Simulation summary

Q: What does r2SCAN give for V5Ni (P2/m) (+0.5% biaxial strain in the (001) plane)?
A: The V/N is 12.8 Å3/atom.